DFT results

We ran hybrid DFT (HSE06) on Cs2PbHgCl6 (Fm-3m) (-3.6% uniaxial strain along [111]) and found that its calculated band gap E_g is 2.20 eV.
We ran B3PW91 on In3AlAs2Sb2 (P-4m2) (+2.4% uniaxial strain along [100]) and found that its calculated band gap E_g is 0.65 eV.
We ran hybrid DFT (HSE06) on NbCoSi (R-3m) and found that its calculated band gap E_g is 0.51 eV.
When RuS2 (Pa-3) is measured, the band gap is 1.4 eV. We ran hybrid DFT (HSE06) on RuS2 (P6_3/mmc) and found that its calculated band gap E_g is 0.00 eV.
When Ti8Fe6IrPt (I4/mmm) (-3% equibiaxial strain in (110)) is calculated with hybrid DFT (HSE06), the calculated band gap E_g is 0.00 eV.
We ran DFT (PBEsol) on Sr3SiSe (Imma) and found that its calculated band gap E_g is 0.21 eV.
We ran r2SCAN+D3(BJ) on SnPt3Te8 (P-3m1) (-1% equibiaxial strain in (0001)) and found that its calculated band gap E_g is 0.00 eV.
We ran optB88-vdW on TiInBr6 (R-3) and found that its calculated band gap E_g is 0.00 eV.